Simulation summary

Q: What does HSE12s give for the Co1 Pd1 V2(110) surface [P4/mmm] (5.5 Å film) (remark: doubtful: it includes the strain energy of another functional's geometry)?
A: The surface energy per unit area is 2.4 J m-2.

Task: estimate the HSE06 result for a neutral Sn vacancy (next to 6 As) in Sn2AsTe [P-3m1] (36-atom cell).
Answer: electronic DOS in a window of about ±0.4 eV centered on the Fermi energy 0.387 states/eV per atom

Task: estimate the PBEsol result for C5 N3 Zr8 [R-3m].
Answer: stiffness matrix element C33 468.7 GPa, stiffness matrix element C44 191.5 GPa and isotropic Poisson ratio (VRH) 0.207

Q: What does r²SCAN give for a titanium-for-aluminum substitution (Ti_Al) (site 3 of 7) in ordered Ga0.125Al0.875Sb [P3m1] (1 in 21)?
A: The total spin moment m_s of the cell is 1 μ_B and the maximum local spin moment is 0.955 μ_B.

Q: What does HISS give for the ordered Hg0.25Zn0.75S0.25Te0.75(010) surface [Amm2] (17.0 Å film)?
A: The computed lowest direct band-gap energy E_dir is 1.304 eV.

Q: What does OFR2 give for neutral ruthenium on the iron site (Ru_Fe) in Fe1 La2 Ru1 Si4 [Amm2] (32-atom cell)?
A: The electronic DOS in a window of about ±0.4 eV centered on the Fermi energy is 0.543 states/eV per atom.

Task: estimate the PBEsol+DMFT result for an iron-for-hafnium substitution (Fe_Hf) in dihafnium sulfide (Hf2S) [P6_3/mmc] (1 in 16).
Answer: maximum long-time d-shell magnetic moment in the paramagnetic phase 2.703 μ_B and highest instantaneous on-site magnetic moment of the d electrons 2.856 μ_B

Task: estimate the r²SCAN result for a neutral tungsten vacancy (V_W) in Rh6 Sn1 W1 [P4/mmm] (32-atom cell, from the pure elements).
Answer: defect formation enthalpy ΔH_f 3.8 eV

Task: estimate the BLYP result for the (010) surface of yttrium niobate (YNbO4) [P2/c] (16.2 Å film) (remark: doubtful: it includes the strain energy of another functional's geometry).
Answer: surface energy per unit area 1.1 J m-2

Q: What does optB88-vdW give for the N5 Sc4 Ti1(110) surface [I4/mmm] (4.4 Å film)?
A: The electronic DOS in a window of about ±0.2 eV centered on the Fermi energy is 0.211 states/eV per atom.

Q: What does LDA give for Se4 Ta1 Y1 [C2/c] (remark: doubtful: it includes the strain energy of another functional's geometry)?
A: The E_form is -1.1 eV/atom.

Q: What does HSE06 give for the Pt1 Si1 Zr1(10-10) surface [P6_3mc] (14.6 Å film) (remark: doubtful: it includes the strain energy of another functional's geometry)?
A: The surface energy per unit area is 2.3 J m-2.

Task: estimate the PBEsol result for the C1 Ge1 Si2(100) surface [C2] (17.2 Å film).
Answer: surface energy per unit area 1.1 J m-2

Task: estimate the PBEsol result for the MoSi2-type Au2Al(101) surface [I4/mmm] (12.4 Å film).
Answer: surface energy per unit area 1.4 J m-2

Task: estimate the optB88-vdW result for Ir4 Sn7 Zn1 [Fd-3m] (far pair) (remark: doubtful).
Answer: electronic DOS in a window of about ±0.4 eV centered on the Fermi energy 0.528 states/eV per atom

Q: What does MACE-MPA-0 (machine-learned potential) give for neutral aluminum on the antimony site (Al_Sb) in ordered In0.75Al0.25P0.75Sb0.25 [Pm] (32-atom cell, from the pure elements)?
A: The defect formation enthalpy ΔH_f is 1.1 eV.